amorphous phase of In-Ga-Zn-O with 1:3:2 cation stoichiometry, In atom (neighbours O at 2.05, 2.06 and 2.21 Å; H at 1.73 Å; nearest metal Ga at 3.05 Å; 1.73 Å from the defect) at interstitial H (charge -1; as H on metal; nearest metals In at 1.7 Å, Zn at 1.9 Å, Ga at 2.3 Å, Ga at 2.9 Å and In at 3.3 Å) / HSE06 on r2SCAN geometries (remark: such values missed their lab check, which had only other elements; a learned potential made the glass; usually not the lowest form at this charge) / nuclear quadrupole interaction constant C_Q(¹¹⁵In) 400 MHz / EFG asymmetry parameter η 0.86
non-crystalline InGaZnO4 carrying 6.9 OH per nm² of surface, Si atom (in Cl5Si2; bonded to 2 Cl and Si, and to O of the surface) of reacted Si2Cl6 (split into Cl5Si2 (on O) and Cl (on Ga)), adsorbate coverage of 0.86 per nm² / r2SCAN ΔSCF on r2SCAN+rVV10 geometries (remark: its lab check passed, but had no case like this; one small patch, and a learned potential made the glass; the surface is metastable, as it has a lower form; other products may be lower) / Si 2p3/2 XPS binding energy referred to the vacuum level of the surface before adsorption and calibrated to a single measured peak 107.43 eV
α-cristobalite SiO2(101) with 4.9 ≡Si-OH per nm² (one OH per surface Si bearing it), etch step (*O)3Si(OH) + COF2(g) → (*O)3SiF + COF(OH)(g) (COF2 replacing OH), surface area of 1.63 nm² per cell / transition-state theory on ωB97M-V//r2SCAN+rVV10 (remark: r2SCAN+rVV10 missed its lab check on barriers) / log10 of the reaction rate per free site (s⁻¹) from the gas at 1 Torr and 25 °C -15.2 / log10 of the reaction rate per free site (s⁻¹) from the gas at 1 Torr and 250 °C -8.7 / log10 of the reaction rate per free site (s⁻¹) from the gas at 1 Torr and 600 °C -5.1 / log10(k/s⁻¹) from the adsorbed state at 25 °C -10.4 / log10(k/s⁻¹) from the adsorbed state at 250 °C -1.3 / log10(k/s⁻¹) from the adsorbed state at 600 °C 3.4
the gas-phase reaction CoCp(CO)(PF3) → CoCp(CO) + PF3 / CCSD(T)//PBE0-D3(BJ) (remark: a large T1 diagnostic) / enthalpy of bond dissociation at 298 K 175.5 kJ/mol
amorphous phase of In-Ga-Zn-O with 4:1:1 cation stoichiometry, O atom (of a hydroxyl; neighbours In at 2.07 Å (which has 5 O), In at 2.16 Å (6 O); H at 0.999 Å; 1.0 Å from the defect) at interstitial H (charge +1; as a hydroxyl; nearest metals In at 2.7 Å, In at 2.8 Å, In at 2.9 Å, In at 3.0 Å and In at 3.1 Å), broadening of 1 eV, energy axis shifted so the ZnO peak matches experiment / LAK with a full core hole on r2SCAN geometries (remark: not checked against measurements; a learned potential made the glass; includes a lasting rearrangement of the glass) / σ_peak (O K-edge absorption, 1st of 2 peaks) 0.89 Mb / O K-edge XANES peak height (absolute cross section, 2nd of 2 peaks) 1.15 Mb
c-In2O3, N–N defect pair (N_{O}–N_{O}), ground-state configuration in each charge state / DD-r2SCAN (remark: the supercell may bias an open shell's anisotropy; not checked against measurements) / lowest principal value of the force dipole tensor at defect charge q = +3, Fermi level at the top of the valence band (positive when it dilates the crystal) 11.7 eV / intermediate principal value of the elastic dipole tensor (positive = expansive) for charge state +3, Fermi level at the VBM 16.9 eV / maximum eigenvalue of the elastic dipole tensor P_ij for q = +3 and E_F = E_VBM (positive = expansive) 18.7 eV
SnF4(001), top Sn atom (originally bonded to 6 F) carrying 3 hfac (the surface has 3 F fewer), 1.65 nm² cell / r2SCAN+rVV10 (remark: a state may be metastable; crowded by its periodic images) / QTAIM charge of the Sn atom 2.69 e / Σq_Bader over the ligands -1.82 e / displacement of the Sn atom away from the surface 3.72 Å / minimum bond length of the Sn atom to the surface 2.06 Å / remaining surface coordination of the Sn atom, ligands excluded 1
B3 AlP, interstitial Ta, chemical potentials referenced to the elemental phases / r2SCAN with HSE06 band edges (remark: a lower state may be missing; not checked against measurements) / formation energy with the Fermi level at midgap 3.20 eV / favoured charge state with the Fermi energy at the middle of the band gap 2 e
AlN (P63mc), recoiling N atom, WZ, PKA coordinated by 4 Al, 192 atoms, 0 K, recoil ≈3° off a bond axis and toward that neighbor, 3° to a PKA→bonded neighbor vector, 71° to c, impact parameter b = 0.1 Å for Al 1.9 Å downrange, single run, E_PKA = 39.1 eV / r2SCAN molecular dynamics / potential energy relative to the perfect crystal at 2.42 fs 6.94 eV / potential energy relative to the perfect crystal at 3.41 fs 16.76 eV / potential energy relative to the perfect crystal at 5.69 fs 23.73 eV / potential energy relative to the perfect crystal at 7.99 fs 7.00 eV / potential energy relative to the perfect crystal at 12.07 fs 6.33 eV / potential energy relative to the perfect crystal at 17.24 fs 10.76 eV
LuPtAl (Pnma), r2SCAN structure, axes b < a < c / LAK + Boltzmann transport with a constant relaxation time (remark: the same calculation in r2SCAN missed its lab check on Hall coefficients for a constant mean free path; the mean Hall coefficient's sign depends on the scattering that is assumed) / ordinary R_H (B ∥ a, B → 0, 295 K) 3.97 ×10⁻¹⁰ m³/C / ordinary R_H at 295 K (H ∥ b, low-field limit, negative if electron-like) 3.14 ×10⁻¹⁰ m³/C / R_H (ordinary, B → 0, B ∥ c, T = 295 K, negative if electron-like) 3.41 ×10⁻¹⁰ m³/C / ordinary Hall coefficient R_0 in the weak-field limit at 295 K, averaged over directions (negative for electron-like carriers) 3.51 ×10⁻¹⁰ m³/C
reaction 1/2 [RhCl3]2(g) → Rh(s) + 3/2 Cl2(g) / ωB97M-V with measured sublimation enthalpies (remark: this method missed its lab check) / 298 K reaction enthalpy 0.31 eV
gas-phase reaction IrCp(C4H6) → Ir(C4H6) + Cp, C4H6: butadiene / ωB97M-V//PBE0-D3(BJ) (remark: not checked against measurements) / enthalpy of bond dissociation at 298 K 532.9 kJ/mol / Gibbs energy change on reaction at 298 K and 1 bar 467 kJ/mol / Gibbs energy change on reaction at 500 K and 1 bar 422 kJ/mol / Gibbs energy change on reaction at 700 K and 1 bar 377 kJ/mol
(0001) facet of LaF3, reaction La* + 3 F* + SiH4(g) → La vacancy + LaHF2(g) + SiH3F(g) at a top La atom (originally bonded to 9 F), surface area of 1.33 nm² per cell / ωB97M-V//r2SCAN+rVV10 (remark: r2SCAN+rVV10 missed its lab check on which materials etch) / overall reaction energy per atom removed 7.80 eV
missing nitrogen atom near the interface of Al0.25Ga0.75N coherently grown on GaN(0001), d = 3.5 Å into Al0.25Ga0.75N from interface 1, (0001) Ga-face of GaN abutting Al0.25Ga0.75N, NN: 1 Al + 3 Ga / HSE06 (remark: one site in one model) / integrated spin density in charge state +2 1 Bohr magnetons / shortest Ga···Ga separation across the vacancy, charge state +2 3.49 Å / max. Hirshfeld spin per atom (Ga, q = +2) 0.16 Bohr magnetons
monoclinic ZrO2 (P21/c), interstitial Mn / HSE06 (remark: a lower state may be missing; this method missed its lab check on levels) / PL FWHM (300 K, electron capture, initial charge +3) 0.68 eV
gas-phase reaction Si(CH3)3(OCH3) + Si(OH)(NH2)3 → Si(CH3)3(OSi(NH2)3) + CH3OH, second reactant: a molecular model of a silanol on nitride; surface modeled: silicon nitride / transition-state theory with Eckart tunneling on PW6B95-D3(BJ)//ωB97X-D3(BJ) (remark: not checked against measurements) / common logarithm of the high-pressure limiting rate coefficient in cm³ molecule⁻¹ s⁻¹ at 100 °C -31.9 / common logarithm of the high-pressure limiting rate coefficient in cm³ molecule⁻¹ s⁻¹ at 200 °C -28.8 / common logarithm of the high-pressure limiting rate coefficient in cm³ molecule⁻¹ s⁻¹ at 300 °C -26.7 / common logarithm of the high-pressure limiting rate coefficient in cm³ molecule⁻¹ s⁻¹ at 400 °C -25.2
fluorinated β-Ga2O3(010) with 11.6×10¹⁴ F/cm², reaction Ga* + F* + HNMe2(g) → Ga(NMe2)* + HF(g) at a top Ga atom (originally bonded to 3 F and 2 O), surface area of 1.37 nm² per cell / HSE06-D3(BJ)//r2SCAN+rVV10 (remark: not checked against measurements; the surface is metastable, as it has a lower form) / reaction energy ΔE for taking up the ligand -0.57 eV
the reactant complex of the gas-phase abstraction Ir(EtCp)(cod) + CH3 → Ir(cyclo[C(CHCH3)CHCHCHCH])(cod) + CH4, doublet; cod: 1,5-cyclooctadiene / r2SCAN-D4//ωB97X-D3(BJ) (remark: not checked against measurements) / ΔH(298 K) relative to separated reactants -2.6 kJ/mol
gaseous Nb(NtBu)F, name: (tert-butylimido)fluoroniobium / ωB97M-V//ωB97X-D3(BJ) (remark: not checked against measurements; spin-contaminated) / vertical electron affinity EA_v 0.99 eV
bare Ru(0001) surface, reaction [C2H5O]* + Ru(EtCp)2 → EtCp* + [C2H5O]Ru(EtCp) (Ru(EtCp)2 = bis(ethylcyclopentadienyl)ruthenium) at a full inhibitor layer of ethanol (bound by EtOH → C2H5O* + ½ H2; 5.7 per nm²), less one molecule per cell,, A = 1.57 nm² per cell / r2SCAN+rVV10 (remark: not checked against measurements; from a constrained structure, not a true saddle) / apparent activation energy relative to the separated reactants 2.31 eV / activation energy from the adsorbed state 3.02 eV
H-Si(111) surface with each top Si atom singly terminated, etch step (*Si)GeH3 + HF(g) + H2O(g) → *SiH + GeH3F(g) + H2O(g) (HF breaking the last Ge-Si back bond, with H2O as the proton's relay), simulation cell of 1.15 nm² / r2SCAN+rVV10 / final-state length of the newly formed Si–H bond 1.50 Å
the second transition state in the aqueous cleavage of the Ti-O bond of TiF3-OTi(OH)3 (a cluster model of TiO2) by F⁻, 3 further explicit waters, etchant at 1 mol/L, a path on which the metal first binds the new group; at this point: 3 H transfers / B3LYP-D4/C-PCM / Ti-O bond distance (bond to the leaving group) 1.875 Å / abs(ν_imag) 589 cm^-1
surface step Si2H6* + I* ⟶ SiH3SiH2* + HI* on TaSi2(10-12) terminated by Si / harmonic transition-state theory on optB88-vdW//rev-vdW-DF2 (remark: the same calculation in rev-vdW-DF2 missed its lab check on barriers; an adsorbate has partly split; the surface itself rearranges) / lg(k_f/s⁻¹) at 200 °C, site-normalised, unit coverages 0.7 / lg(k_f/s⁻¹) at 300 °C, site-normalised, unit coverages 3.0 / lg(k_f/s⁻¹) at 400 °C, site-normalised, unit coverages 4.6
gas-phase dissociative electron attachment e⁻ + Hf(NMe2)3(OMe) → Hf(NMe2)2(OMe)⁻ + NMe2 / ωB97M-V//ωB97X-D3(BJ) (remark: not checked against measurements) / E_th (thermochemical, 0 K) 3.90 eV
interstitial Sr in a-SiCN:H with 39 at.% H, charge state +2, E_F at midgap, averaged over the lowest-energy site of each cell / HSE06 on r2SCAN geometries (remark: not checked against measurements; the glass is a bond-switching model; the glass settled further in some cells) / formation energy with μ_Sr set to the energy of an isolated Sr atom -1.71 eV
TiCuGe (Pnma), geometry optimized at the r²SCAN level, axis convention b < a < c / r2SCAN + Boltzmann transport with a constant mean free path (remark: this method missed its lab check) / ordinary R_H (B ∥ a, B → 0, 295 K) 0.711 ×10⁻¹⁰ m³/C / ordinary R_H at 295 K (H ∥ b, low-field limit, negative if electron-like) 4.51 ×10⁻¹⁰ m³/C / R_H (ordinary, B → 0, B ∥ c, T = 295 K, negative if electron-like) 1.43 ×10⁻¹⁰ m³/C / ordinary Hall coefficient R_0 in the weak-field limit at 295 K, averaged over directions (negative for electron-like carriers) 2.22 ×10⁻¹⁰ m³/C
amorphous In-Ga-Zn oxide (In:Ga:Zn = 3:2:1), Ga atom (neighbours O at 1.82, 1.87 and 1.94 Å; nearest metal Zn at 2.80 Å; 2.2 Å from the defect) with the most spin in its sphere at an O vacancy (charge +1; the missing O was bonded to 1 In and 2 Ga; nearest metals In at 2.1 Å, Ga at 2.2 Å, Ga at 2.4 Å, Ga at 3.2 Å and In at 3.8 Å) / LAK on r2SCAN geometries (remark: not checked against measurements; a learned potential made the glass; the isotropic part lacks core polarization; this form is never the stable one in HSE06) / Fermi contact term of the ⁶⁹Ga nucleus 3286 MHz / gallium-69 principal hyperfine value of least magnitude 3204 MHz / intermediate-magnitude ⁶⁹Ga A-tensor principal component 3205 MHz / ⁶⁹Ga hyperfine principal value (largest in magnitude) 3449 MHz
clean C54-TiSi2(001), reaction Hf(NMe2)4 → C8H23HfN4* + H* (by C-H scission; Hf(NMe2)4 = tetrakis(dimethylamido)hafnium) at a full inhibitor layer of butanethiol (bound by BuSH → C4H9S* + H*; 5.1 per nm²), less one molecule per cell,, A = 1.57 nm² per cell / r2SCAN+rVV10 (remark: an unconfirmed saddle; the slab has a lower form) / reacting C–H bond distance at the saddle point 2.01 Å / reacting H–Si bond distance at the saddle point 1.66 Å / reacting C–Si bond distance at the saddle point 3.37 Å
amorphous HfO2 with 6.7 OH per nm², C atom (bonded to H and 2 C; one of 4 alike) of intact adsorbed benzotriazole, coverage 0.84 per nm² / r2SCAN ΔSCF on r2SCAN+rVV10 geometries (remark: its lab check passed, but had no case like this; one small patch, and a learned potential made the glass) / C 1s XPS binding energy referred to the vacuum level of the surface before adsorption and calibrated to a single measured peak 289.84 eV
reactant adduct of the vapor-phase abstraction step ScCl3 + CH3 → ScCl2 + CH3Cl, spin-1/2 state / PBE0-D3(BJ)//ωB97X-D3(BJ) (remark: not checked against measurements) / ΔH(298 K) relative to separated reactants -53.9 kJ/mol
the gas-phase reaction CH3C(CH2)NH2 → CH3CCH + NH3 / RPBE//PBE0-D3(BJ) (remark: not checked against measurements) / ΔH_298K of reaction 115.5 kJ/mol
a 2-atom Ag cluster on Pt(111), lowest form found, unreacted with the surface / r2SCAN+rVV10 (remark: this method missed its lab check; the program warned about an electronic state) / E_b = [n E_adatom/slab − E_cluster/slab − (n − 1) E_slab]/n 0.02 eV / energy required to detach a single atom from the cluster onto the bare surface as an isolated adatom 0.04 eV / E_f/atom, referenced to the bulk metal 0.09 eV / average energy per atom needed to remove all atoms of the cluster from the surface to vacuum as free atoms 3.08 eV